Simulation summary

Crystal  System  Functional  Remark  Result
reaction [VOCl(H2O)4]⁺ + Cl⁻ ⇌ [VOCl2(H2O)3] + H2O in aqueous solution  -  ωB97M-V/C-PCM//B3LYP-D4 with no outer waters  the same calculation in ωB97M-V/SMD missed its lab check  log10 K_assoc at T = 25 °C 7.1
the aqueous equilibrium [Cr(H2O)6]³⁺ + C3H4N2 ⇌ [Cr(C3H4N2)(H2O)5]³⁺ + H2O  ligand, in any protonation state: imidazole  ωB97M-V/SMD//B3LYP-D4 with 12 explicit outer waters  this method missed its lab check; the method's mean absolute error on like measurements is 1.8 log units  log10 K_assoc at T = 25 °C 5.4; standard free energy of reaction (ΔG°_r, 25 °C) -31.0 kJ/mol
the aqueous equilibrium [In(H2O)6]³⁺ + H2NSO3⁻ ⇌ [In(H2NSO3)(H2O)5]²⁺ + H2O  ligand, in any protonation state: sulfamate  ωB97M-V/SMD//B3LYP-D4 with no outer waters  this method missed its lab check; the method's mean absolute error on like measurements is 8.1 log units  log10 K_assoc at T = 25 °C 3.1; standard free energy of reaction (ΔG°_r, 25 °C) -17.5 kJ/mol
reaction [ScF2(H2O)4]⁺ + F⁻ ⇌ [ScF3(H2O)3] + H2O in aqueous solution  -  DLPNO-CCSD(T)/CBS//B3LYP-D4 plus ωB97M-V/SMD solvation with no outer waters  the same calculation in ωB97M-V/SMD missed its lab check; the method's mean absolute error on like measurements is 9.5 log units  log10 K_assoc at T = 25 °C 20.3
reaction [Al(H2O)6]³⁺ + C4H5NO4²⁻ ⇌ [Al(C4H5NO4)(H2O)3]⁺ + 3 H2O in aqueous solution  ligand, in any protonation state: L-aspartate  ωB97M-V/SMD//B3LYP-D4 with 12 explicit outer waters  this method missed its lab check; the method's mean absolute error on like measurements is 1.8 log units  log10 K_assoc at T = 25 °C 12.2; standard free energy of reaction (ΔG°_r, 25 °C) -69.4 kJ/mol
[Ru(H2O)6]³⁺ + HS⁻ ⇌ [Ru(HS)(H2O)5]²⁺ + H2O in water  ligand, in any protonation state: sulfide  ωB97M-V/SMD//B3LYP-D4 with no outer waters  this method missed its lab check; the method's mean absolute error on like measurements is 8.1 log units  log10 K_assoc at T = 25 °C 26.6; standard free energy of reaction (ΔG°_r, 25 °C) -151.9 kJ/mol
the aqueous equilibrium [Zn(H2O)6]²⁺ + S2O3²⁻ ⇌ [Zn(S2O3)(H2O)5] + H2O  ligand, in any protonation state: thiosulfate  PBE0-D3(BJ)/SMD//B3LYP-D4 with no outer waters  the same calculation in ωB97M-V/SMD missed its lab check; the method's mean absolute error on like measurements is 8.8 log units  log10 K_assoc at T = 25 °C 12.4
complexation equilibrium [Cu(H2O)6]²⁺ + C2H6O7P2²⁻ ⇌ [Cu(C2H6O7P2)(H2O)3] + 3 H2O in water  ligand, in any protonation state: 1-hydroxyethane-1,1-diphosphonate  r2SCAN-D4/SMD//B3LYP-D4 with no outer waters  the same calculation in ωB97M-V/SMD missed its lab check; the method's mean absolute error on like measurements is 8.8 log units  log10 K_assoc at T = 25 °C 18.2
displacement of 2 H2O from [Ni(C2H7NO)(H2O)4]²⁺(aq) by C2H7NO(aq) to form [Ni(C2H7NO)2(H2O)2]²⁺(aq)  ligand, in any protonation state: ethanolamine  ωB97M-V/SMD//B3LYP-D4 with no outer waters  this method missed its lab check; the method's mean absolute error on like measurements is 8.1 log units  log10 K_assoc at T = 25 °C 6.3; standard free energy of reaction (ΔG°_r, 25 °C) -36.2 kJ/mol
the aqueous equilibrium [Co(H2O)6]³⁺ + C6H5N3 ⇌ [Co(C6H5N3)(H2O)5]³⁺ + H2O  ligand, in any protonation state: benzotriazole  ωB97M-V/SMD//B3LYP-D4 with 12 explicit outer waters  this method missed its lab check; the method's mean absolute error on like measurements is 1.8 log units  log10 K_assoc at T = 25 °C 2.6; standard free energy of reaction (ΔG°_r, 25 °C) -14.8 kJ/mol
[Cu(NH3)3(H2O)2]²⁺ + NH3 ⇌ [Cu(NH3)4(H2O)]²⁺ + H2O in water  -  r2SCAN-D4/SMD//B3LYP-D4 with 12 explicit outer waters  the same calculation in ωB97M-V/SMD missed its lab check; the method's mean absolute error on like measurements is 1.9 log units  log10 K_assoc at T = 25 °C 1.9
reaction [In(H2O)6]³⁺ + C4H5NO4²⁻ ⇌ [In(C4H5NO4)(H2O)4]⁺ + 2 H2O in aqueous solution  ligand, in any protonation state: iminodiacetate  LC-ωPBE-D3(BJ)/SMD//B3LYP-D4 with no outer waters  the same calculation in ωB97M-V/SMD missed its lab check; the method's mean absolute error on like measurements is 8.8 log units  log10 K_assoc at T = 25 °C 28.8
aqueous-phase ligand exchange [Ag(H2O)4]⁺ + C2H2N3⁻ → [Ag(C2H2N3)(H2O)] + 3 H2O  ligand, in any protonation state: 1,2,4-triazole  ωB97M-V/SMD//B3LYP-D4 with 12 explicit outer waters  this method missed its lab check; the method's mean absolute error on like measurements is 1.8 log units  log10 K_assoc at T = 25 °C 4.1; standard free energy of reaction (ΔG°_r, 25 °C) -23.3 kJ/mol
[Ga(H2O)6]³⁺ + H2NSO3⁻ ⇌ [Ga(H2NSO3)(H2O)5]²⁺ + H2O in water  ligand, in any protonation state: sulfamate  PBE0-D3(BJ)/SMD//B3LYP-D4 with 12 explicit outer waters  the same calculation in ωB97M-V/SMD missed its lab check; the method's mean absolute error on like measurements is 2.2 log units  log10 K_assoc at T = 25 °C -0.1
the aqueous equilibrium [Cu(H2O)6]²⁺ + C2O4²⁻ ⇌ [Cu(C2O4)(H2O)4] + 2 H2O  ligand, in any protonation state: oxalate  PBE0-D3(BJ)/SMD//B3LYP-D4 with 12 explicit outer waters  the same calculation in ωB97M-V/SMD missed its lab check; the method's mean absolute error on like measurements is 2.2 log units  log10 K_assoc at T = 25 °C 11.2
displacement of 2 H2O from [Pb(H2O)6]²⁺(aq) by C6H5N3(aq) to form [Pb(C6H5N3)(H2O)4]²⁺(aq)  ligand, in any protonation state: benzotriazole  LC-ωPBE-D3(BJ)/SMD//B3LYP-D4 with no outer waters  the same calculation in ωB97M-V/SMD missed its lab check; the method's mean absolute error on like measurements is 8.8 log units  log10 K_assoc at T = 25 °C 0.0